When Fe(i) migration in tetragonal tantalum (Ta) (#136) is calculated with r²SCAN (remark: not checked against measurements), the transition-state solution energy of Fe, highest saddle, vs. elemental bulk Fe is 3.20 eV.
We ran optB86b-vdW on r2SCAN geometries on Sn(i) migration in hexagonal zirconium diboride (ZrB2) (#191) (remark: not checked against measurements; may not be converged with the cell's size; a lower path may be missing) and found that its transition-state solution energy of Sn, highest saddle, vs. elemental bulk Sn is 15.44 eV.
When Cr migration by the interstitial mechanism in Zr (P63/mmc) is calculated with optB86b-vdW on r2SCAN geometries (remark: not checked against measurements), the transition-state solution energy of Cr, highest saddle, vs. elemental bulk Cr is 2.13 eV.